We ran PBE0-D3(BJ)//ωB97X-D3(BJ) on the product complex for the gas-phase ligand-exchange reaction TaH₂I₃ + AlH₃ → TaH₃I₂ + AlH₂I (in the singlet electronic state) (remark: not checked against measurements) and found that its enthalpy relative to the separated reactants at 298 K is -173.8 kJ mol⁻¹.

When a metal with a share of the trapped electrons at interstitial H (charge -1; with two electrons trapped on metals) in a-In–Ga–Zn–O with cation ratio In:Ga:Zn = 2:1:2 is calculated with r2SCAN ΔSCF (remark: not checked against measurements; a learned potential made the glass; without the cell's charged background, about 0.2 eV higher per unit of positive charge; most sites may ionize in a larger cell; most sites include a lasting rearrangement of the glass; most sites are probably less stable than at charge +1), the mean Zn 2p core-level binding-energy shift over 13 Zn sites (relative to the Zn mean in the defect-free film) is -0.14 eV, the Zn 2p binding energy minus its mean value in the defect-free film (minimum over 13 Zn sites) is -0.74 eV and the Zn 2p core-level shift (CLS) from the mean Zn 2p BE of the defect-free film, maximum across the 13 sites that are Zn is 0.27 eV.